{"compound": "Sr2SmCu2TaO8", "space_group": "P4/mmm, tetragonal", "method": "r²SCAN and HSE06", "frequency ω of the strongest infrared-active mode [cm^-1]": 672, "intensity of the strongest infrared line [km/mol]": 3043, "summed IR intensity ΣI_IR [km/mol]": 14454, "highest infrared-active longitudinal optical mode frequency [cm^-1]": 786}
{"compound": "RhAsSe", "space_group": "P2_13, cubic", "method": "r2SCAN meta-GGA", "avg. on-site spring constant k of Rh [N/m]": 256, "avg. on-site spring constant k of As [N/m]": 214, "avg. on-site spring constant k of Se [N/m]": 198}